Simulation summary

According to r2SCAN+rVV10, Ge2Ga2O5 (space group P-3m1) has a hole mass (harmonic mean over directions) of 1.112 m_e.